IrO4Ti (Cmmm), uniaxial [001] strain of +2% by WC → density of states within about 0.2 eV of the Fermi level 0.375 states/eV per atom
L12 FeNi3 (Pm-3m) by WC → density of states within about 0.2 eV of the Fermi level 0.762 states/eV per atom, spin polarisation near the Fermi level -58.13 %, largest spin moment on one atom 2.905 μB [lab value: ordered moment = 3 μB (for Fe, ordered alloy, approximate value, neutron scattering)]
W4VN5 (I4/m) by PBEsol → density of states within about 0.2 eV of the Fermi level 0.542 states/eV per atom, spin polarisation near the Fermi level 55.05 %, largest spin moment on one atom 1.744 μB
MoReSe4 (P-6m2) by rev-vdW-DF2 → density of states within about 0.2 eV of the Fermi level 0.592 states/eV per atom, spin polarisation near the Fermi level 9.58 %, largest spin moment on one atom 0.282 μB